| Crystal | Space group | Method | Remark | Mixing energy relative to Ga$_3$AsSb$_2$ and Ga$_3$AsP$_2$ in the Cmc21 structure [meV atom⁻¹] |
|---|---|---|---|---|
| Ga6As2Sb3P | Cm | PBE+D3 | doubtful: it includes the strain energy of another functional's geometry | 28.02 |